{"formula": "β-Si3N4(0001) with surface densities of 6.0 nm⁻² for NH2 and 6.0 nm⁻² for NH", "case": "band of the symmetric N-C stretch of CH3 bonded to N (3 modes per cell) at the reacting site after the step N-H* + Hf(NMe2)4 → N-Hf(NMe2)3* + HNMe2, supercell cross-section 1.5 nm²", "xc": "GGA-PBEsol", "remark": "the product may have lower forms", "average bond length for the stretching mode [Å]": 1.445}
{"formula": "HfSi2", "sg": "Cmcm", "case": "free-standing 0.47 nm thick (110) film, 8 atomic layers, both faces Si-terminated and cut 0.38 Å above the next Si layer", "xc": "PBEsol on rescaled r2SCAN geometries", "density of states at the Fermi level [states/(eV atom)]": 0.524}
{"formula": "Ti–N bond cleavage in TiF3-NH2 (a cluster model of an oxidized titanium nitride surface) by HF in aqueous solution", "case": "plus 3 explicit H2O, etchant conc. 1 M, route beginning with attachment of the incoming group to the metal", "xc": "PBE0-D3(BJ)/SMD//B3LYP-D4", "remark": "this method missed its lab check; the metal has fewer neighbors than in many solids, so may react far more easily than its film; the metal may hold too few waters; ωB97M-V's barriers on metals are below measured ones", "effective activation Gibbs energy at 25 °C (maximum rise above the lowest preceding minimum, reactants included) [kJ/mol]": 61.0, "log10 of the reaction rate per bond in 1/s from the Eyring equation at 25 °C with 1 M etchant": 2.1}
{"formula": "bare ZnO(10-10) in the wurtzite structure", "case": "ordered monolayer of the phosphonic acid C11H23O3P (R-PO(OH)2 → RPO3H* + H*, R = undec-10-enyl, H* on a surface anion), coverage 3.98 molecules nm⁻², 2 per surface cell", "xc": "optB88-vdW on rev-vdW-DF2 geometries", "remark": "not checked against measurements; a proton has passed between the heads, so the equation gives their average form", "monolayer formation energy per molecule from the uncoated substrate and the vapor (negative values favorable) [eV]": -4.14}
{"formula": "InAlP2", "sg": "P-4m2", "case": "interstitial H, with the pure elements as reservoirs", "xc": "HSE", "remark": "a lower state may be missing; not checked against measurements", "formation energy with the Fermi level at midgap [eV]": 1.26, "equilibrium charge state for a mid-gap Fermi level [e]": 1, "defect formation energy ΔHD,q (q = +1, EF = EV) [eV]": 0.13, "defect formation energy ΔHD,q (q = -1, EF = EV) [eV]": 2.65}
{"formula": "rutile tin dioxide", "case": "Hg_Sn center, charge 0, spin 1, about D2h symmetry, nucleus: Sn with 6 O at 2.06 to 2.07 Å, 5.73 Å from the atom with the most spin, mean of 8 alike", "xc": "DD-PBE0 on HSE06 geometries", "site spin magnetisation (Voronoi-cell integration) [electrons]": 0.000}
{"formula": "monoclinic zirconia", "case": "nearest-neighbor Al_Zr–Cl_O pair, charge 0, on the O site with 3 Zr at 2.05 to 2.16 Å, atom: Al with 5 O at 1.81 to 2.03 Å and 1 Cl at 2.30 Å, part of the defect", "xc": "PBEsol ΔSCF on r2SCAN geometries", "remark": "such values missed their lab check, which had only other elements", "Al 2p binding energy minus that of aluminum substituting for zirconium in charge state -1 [eV]": -0.04}
{"formula": "ZnO (P63mc) with B on 1.39% of the Zn sites (5.9×10²⁰ cm⁻³)", "case": "periodic array of neutral dopants, at the undoped r2SCAN lattice, no spin-orbit coupling", "xc": "LAK on r2SCAN geometries", "remark": "not checked against measurements", "ratio of doped to pristine band group velocity at the Fermi level, with supercell folding corrected for": 0.99, "spectral weight retained by the unfolded band at EF [%]": 97, "fraction of the band's weight on boron at the Fermi surface [%]": 0.3, "replaced-atom character of the undoped band at the Fermi surface [%]": 0.7}
{"formula": "SiCl2CH3(a) → SiClCH3(a) + Cl(a) on CoSi2(110)-Co/Si", "xc": "optB88-vdW//rev-vdW-DF2", "remark": "not checked against measurements", "energy change of the surface reaction, each species adsorbed on its own [eV]": 0.02}
{"formula": "In-Ga-Zn oxide (amorphous, 1:2:1 metal atomic ratio)", "case": "In atom (bonded to 5 O; 3.03 Å from the defect) at an O vacancy holding two H (charge +2; as one H on metal and a hydroxyl; the missing O was bonded to 2 In, 1 Ga and 1 Zn; nearest metals Zn at 2.0 Å, In at 2.2 Å, In at 2.3 Å, Ga at 2.5 Å and In at 3.4 Å)", "xc": "r²SCAN", "remark": "not checked against measurements; a learned potential made the glass; without the cell's charged background, about 0.2 eV higher per unit of positive charge; with the core hole its sign may differ", "initial-state chemical shift of the In 1s binding energy from its mean in the defect-free film [eV]": 0.68, "initial-state ΔBE(In 1s) vs. the same atom without the defect [eV]": 0.60}
{"formula": "Ru–cyclo[C(CH2CH2)CHCHCHCHCH] fragment on the Ru(10-15) surface carrying 13.3 preadsorbed O atoms per nm²", "case": "cell cross-section 1.35 nm^2", "xc": "rev-vdW-DF2", "remark": "the layer rearranges into a higher form than its reference, and a lower one may exist; the search may have missed a lower arrangement of the layer", "shortest Ru-Ru bond length at the adsorbate/surface interface [Å]": 2.59, "Ru–C bond distance in the adsorbate [Å]": 2.14, "longest C–C bond in the adsorbed species [Å]": 1.53}
{"formula": "SiO2(101) (α-cristobalite, 4.9 single silanols/nm²)", "case": "band of the Si-O stretch of OH bonded to Si (mixed with the motion of the slab's own bonds; the lower in wavenumber of 2 such; one mode per cell) at the reacting site before the step O-HfCl3* + MeNH2 → O-HfCl2(NHMe)* + HCl (earlier: HfCl4 binds at O-H and loses Cl as HCl), supercell cross-section 1.6 nm²", "xc": "GGA-PBEsol", "remark": "not checked against measurements; rough, from few k-points", "per-cell infrared absorption intensity summed over x and y in the surface plane [km/mol]": 120}
{"formula": "SnF4 (001) surface", "case": "reaction Sn* + 4 F* + SiBr4(g) → Sn vacancy + SnF3Br(g) + SiFBr3(g) at a top Sn atom (originally bonded to 6 F), 1.65 nm^2 surface supercell", "xc": "rev-vdW-DF2//r2SCAN+rVV10", "remark": "r2SCAN+rVV10 missed its lab check on which materials etch", "overall reaction energy per atom removed [eV]": 2.18}
{"formula": "the reaction AlH2(CH3)* → AlH(CH3)* + H* on Al-terminated NiAl(100)", "xc": "rev-vdW-DF2", "remark": "this method puts whole depositions too far uphill", "energy change of the surface reaction, each species adsorbed on its own [eV]": -0.14}
{"formula": "amorphous indium gallium oxide with an atomic In:Ga ratio of 1:5", "case": "O atom (bonded to 1 In and 2 Ga; 3.33 Å from the defect) at an O vacancy holding one H (charge +1; as H on metal; the missing O was bonded to 1 In and 2 Ga; nearest metals Ga at 1.7 Å, In at 2.2 Å, Ga at 2.8 Å, Ga at 3.0 Å and Ga at 3.3 Å)", "xc": "HSE06 on r2SCAN geometries", "remark": "such values missed their lab check; a learned potential made the glass; includes a lasting rearrangement of the glass", "nuclear quadrupole coupling constant C_Q of ¹⁷O [MHz]": 6.33}
{"formula": "gas-phase dissociative ionization e⁻ + ScCp2(SiH3) → ScCp(SiH3)⁺ + Cp + 2 e⁻", "xc": "B2GP-PLYP-D3(BJ)//ωB97X-D3(BJ)", "remark": "not checked against measurements", "thermodynamic threshold (T = 0 K) [eV]": 10.69}
{"formula": "rhombohedral lanthanum aluminate", "sg": "R-3c", "case": "nearest-neighbor Hf_Al–V_Al pair, ground-state structure at each charge state q", "xc": "DD-r2SCAN", "remark": "rough, as the host's stress is far from linear; not checked against measurements", "min eig(Pij), elastic dipole tensor, q = -2, EF − E_VBM = 0 (positive for expansion) [eV]": 29.6, "middle eigenvalue of the elastic dipole tensor, charge state -2, EF at the valence band maximum (positive for lattice expansion) [eV]": 30.8, "maximum principal elastic dipole, charge -2, EF − E_VBM = 0 (positive for expansion) [eV]": 32.5}
{"formula": "*(CH3)3CNH2 → *CH3C(CH2)(CH3)NH2 + *H on Mo(110) predosed with oxygen to 10.7 atoms nm⁻²", "case": "cell cross-section 1.12 nm^2", "xc": "harmonic transition-state theory on RPBE//rev-vdW-DF2", "remark": "the layer has a lower arrangement that the search missed; the layer rearranges into a higher form than its reference, and a lower one may exist; may be too fast, as any rise to the separated fragments isn't counted", "log10 of the forward rate constant in s⁻¹ at 200 °C": 0.7, "log10 of the forward rate constant in s⁻¹ at 300 °C": 2.8, "log10 of the forward rate constant in s⁻¹ at 400 °C": 4.2}
{"formula": "(2×1) Si0.5Ge0.5(100) with one hydrogen atom chemisorbed on each atom of the surface dimers", "case": "etch step H(g) → H (on the site's neighbour Si), with the surface's Si-Si parted (the first reaction of H• near the Ge-Si back bond of (*Ge)(*Si)(*SiH)GeH), near the site: one Si that starts bonded to Si at 2.34, Si at 2.36, Si at 2.39 and Ge at 2.40 Å, 1.22 nm² cell", "xc": "r2SCAN+rVV10", "remark": "this method missed its lab check on barriers; another bond may react more easily; no saddle was found; one random arrangement of the alloy; semilocal DFT tends to lower or remove radicals' barriers", "activation energy relative to the start of the reaction path [eV]": 0.00}
{"formula": "α-tellurium dioxide", "sg": "P41212", "case": "Ag_i center", "xc": "G₀W₀@r2SCAN + r2SCAN relaxation energies", "remark": "a lower state may be missing; less sure for a partly filled d or f shell; the host's gap may be too narrow; not converged with the cell's size; not checked against measurements", "(2+/+) level relative to the valence band maximum [eV]": 0.53}
{"formula": "MgO", "sg": "Fm-3m", "case": "B on Mg's site next to N on O's site, charge +1, spin 1/2, about Cs symmetry, nucleus: Mg with 5 O at 2.04 to 2.13 Å and 1 N at 2.25 Å, 2.25 Å from the atom with the most spin, mean of 2 alike", "xc": "DD-PBE0 on HSE06 geometries", "remark": "this charge is never the stable one; the isotropic part lacks core polarization", "A_iso(²⁵Mg) [MHz]": 1.38, "²⁵Mg axial hyperfine parameter b (A∥ = a + 2b) [MHz]": -0.70}
{"formula": "amorphous indium gallium oxide with an atomic In:Ga ratio of 1:1", "case": "In atom (bonded to 6 O; to 5 O without the defect; 3.65 Å from the defect) at an O vacancy with one H 2.1 Å away (charge -1; as H on metal; the missing O was bonded to 3 Ga; the metals nearest to the vacant site are Ga at 1.7 Å, In at 1.7 Å, Ga at 2.7 Å, Ga at 3.3 Å and Ga at 3.4 Å)", "xc": "r²SCAN", "remark": "such values missed their lab check, which had only other elements; a learned potential made the glass; metals trap two of the electrons, and in HSE06 such forms are almost never as stable as charge +1; includes a lasting rearrangement of the glass", "¹¹⁵In quadrupolar coupling constant C_Q [MHz]": 155, "EFG asymmetry parameter η": 0.68}
{"formula": "bare Pt(111)", "case": "Ni atom (in C3NiO3; bonded to 3 C, and to 3 Pt of the surface) of the adsorbed product of the step Ni(CO)4 → Ni(CO)3* + CO*, coverage 0.94 per nm²", "xc": "RPBE ΔSCF on r2SCAN+rVV10 geometries", "remark": "its lab check passed, but had no case like this; the program warned about the relaxation's electronic state; its calibration, in a metal, may not carry over; the product may have lower forms; less sure for a transition metal in a compound", "binding energy of the Ni 2p3/2 photoemission line (zero at the Fermi level, calibrated using one measured line) [eV]": 853.27}
{"formula": "OH-terminated Si(111) (one OH per surface Si atom)", "case": "band of the Si-O stretch of OH bonded to Si (4 modes per cell) at the reacting site after the step O-H* + SiMe3(NMe2) → O-SiMe3* + HNMe2, supercell cross-section 1.2 nm²", "xc": "GGA-PBEsol", "remark": "not checked against measurements; an idealized termination; the product may have lower forms", "IR intensity per cell with the field normal to the surface [km/mol]": 59}